{"compound": "α-cristobalite SiO2(101) terminated by 4.9 non-geminal single silanol groups per nm²", "system": "reaction O-HfCl3* + MeOH → O-HfCl2(OMe)* + HCl (co-reactant's ligand exchange; following O-H* + HfCl4 → O-HfCl3* + HCl; the grafted Hf is bonded to one O and one OH of the surface), 1.63 nm² surface cell", "method": "transition-state theory on ωB97M-V//r2SCAN+rVV10", "remark": "r2SCAN+rVV10 missed its lab check on barriers; the products lie above the transition state", "lg(r/s⁻¹) per free surface site, gas → TS, 1 Torr, 300 °C": 0.9, "lg(r/s⁻¹) per free surface site, gas → TS, 1 Torr, 400 °C": 0.9, "log10 k (s⁻¹) for barrier crossing from the adsorbed state, 100 °C": -2.3, "log10 k (s⁻¹) for barrier crossing from the adsorbed state, 200 °C": 0.9, "log10 k (s⁻¹) for barrier crossing from the adsorbed state, 300 °C": 2.9, "log10 k (s⁻¹) for barrier crossing from the adsorbed state, 400 °C": 4.3}
{"compound": "Si(001)-(2×1)-H surface", "system": "reaction PH3(g) + H* → PH2* + H2(g) (exchange with a surface group; the two bonds swap partners) at a surface Si atom, 2.36 nm² surface cell", "method": "transition-state theory on rev-vdW-DF2//r2SCAN+rVV10", "remark": "not checked against measurements", "lg(r/s⁻¹) per free surface site, gas → TS, 1 Torr, 400 °C": -10.9, "lg(r/s⁻¹) per free surface site, gas → TS, 1 Torr, 600 °C": -7.6, "lg(r/s⁻¹) per free surface site, gas → TS, 1 Torr, 800 °C": -5.6, "lg(r/s⁻¹) per free surface site, gas → TS, 1 Torr, 1000 °C": -4.1}